Q: What does DD-r²SCAN give for Al on Hf's site next to Al on Hf's site in monoclinic HfO2 (P21/c) (net spin 1 μB at charge +1 and 0 μB at charge 0) (remark: the same atoms are lower as another defect; such values missed their lab check)?
A: The vertical transition energy for radiative electron capture, initial charge state +1 is 3.71 eV.

Q: What does HISS give for a complex of a chlorine-for-carbon substitution and fluorine at an interstitial site in 4H-silicon carbide (P63mc) (k configuration on the C sublattice, M(q = +2) = 0 μ_B, M(q = +1) = 1 μ_B) (remark: such values missed their lab check)?
A: The vertical transition energy for radiative electron capture, initial charge state +2 is 0.57 eV, the vertical photoionization energy for electron emission from charge state +1 is 1.81 eV, the vertical PL energy, valence band hole captured by the defect at q = +1 is 1.87 eV and the vertical absorption energy for exciting a valence band electron to the defect at charge +2 is 3.11 eV.

Task: estimate the DFT-HSE06 result for a complex of a carbon-for-oxygen substitution and hydrogen at an interstitial site in HfZrO4 (HZO) (Pc) (O site, CN = 1 Hf + 2 Zr, ⟨d⟩ = 2.11 Å, M = 0 μB (q = +3) and 1 μB (q = +2), metastable geometry for q = +2) (remark: it has rearranged away from the named sites; one charge is never the lowest (negative U); the host also self-traps holes; such energies were too low in their lab check).
Answer: vertical PL energy, valence band hole captured by the defect at q = +2 0.47 eV and vertical absorption energy for exciting a valence band electron to the defect at charge +3 5.40 eV

Q: What does DFT-HSE06 give for an yttrium-for-titanium substitution in anatase titanium dioxide (I41/amd) (overall spin moment 1 μB when the defect charge is 0, 0 μB when it is -1) (remark: the same atoms are lower as another defect; such energies were too low in their lab check)?
A: The vertical transition energy for radiative electron capture, initial charge state 0 is 1.14 eV.

Q: What does DFT-r2SCAN give for a cadmium-for-zirconium substitution in monoclinic zirconia (P21/c) (overall spin moment 2 μB when the defect charge is +2, 1 μB when it is +1) (remark: the same atoms are lower as another defect; one charge would lose its carrier to a band; depends on the cell's size; such energies were too low in their lab check)?
A: The vertical transition energy for radiative electron capture, initial charge state +2 is 3.98 eV.